DFT results

| crystal | functional | remark | adsorption energy from the free atom (negative if bound) [eV] |
|---|---|---|---|
| single Ru adatom on Cu(111) with 0.25 ML Ni substituted into the top layer | RPBE | the same calculation in r2SCAN+rVV10 missed its lab check on metal adatoms; the added element's arrangement is assumed | -3.181 |
| single Ru adatom on W(110) with 0.25 ML Al substituted into the top layer | RPBE | the same calculation in r2SCAN+rVV10 missed its lab check on metal adatoms; the added element's arrangement is assumed | -5.870 |
| single Mo adatom on Ru(0001) with 0.25 ML Ir substituted into the top layer | RPBE | the same calculation in r2SCAN+rVV10 missed its lab check on metal adatoms; the added element's arrangement is assumed | -4.717 |
| single Mo_ad on Mo-substituted Ta(110) (top-layer Mo atomic fraction 0.25) | RPBE | the same calculation in r2SCAN+rVV10 missed its lab check on metal adatoms; the added element's arrangement is assumed | -4.876 |
| single Ru adatom on Mo(110) with 0.25 ML Pb substituted into the top layer | r2SCAN+rVV10 | this method missed its lab check on metal adatoms; the adatom is metastable, as it's lower once it enters or rearranges the surface; the added element's arrangement is assumed | -5.260 |